Computed values

Q: What does PBE0-D3(BJ) on r2SCAN+rVV10 geometries give for the reaction Si-H + H2O → Si-OH + H2 of one molecule with one Si-H bond in hydrogenated amorphous silicon carbonitride (SiCN:H) with 39% H (modelled as Si36N22C28H54) (at one 1.49 Å bond picked as typical, with the attacked Si bonded to 1 H and 3 C, and the leaving H to 1 Si) (remark: the glass is a bond-switching model)?
A: The calculated electronic gap of the cell at k = 0 before the gas molecule enters is 5.46 eV, the calculated Eg (supercell, Γ, pre-reaction complex) is 5.46 eV, the calculated supercell bandgap at the Γ point in the transition state is 5.42 eV and the calculated Γ-point band gap of the product supercell is 5.50 eV.

Task: estimate the PBE0-D3(BJ) on r2SCAN+rVV10 geometries result for the reaction Si-O + HBr → Si-Br + H-O of one molecule with one Si-O bond in p-OSG (SiCOH) with 2 CH3 per 3 Si (cell composition Si27C18O45H54) (for one 1.64 Å Si–O bond selected for low transition-state energy, attacked Si coordinated by 3 O and 1 C, leaving O by 2 Si, Si–O–Si angle 128°) (remark: the glass is a bond-switching model).
Answer: calculated electronic gap of the cell at k = 0 before the gas molecule enters 7.82 eV, calculated Eg (supercell, Γ, pre-reaction complex) 7.54 eV, calculated supercell bandgap at the Γ point in the transition state 6.40 eV and calculated Γ-point band gap of the product supercell 7.38 eV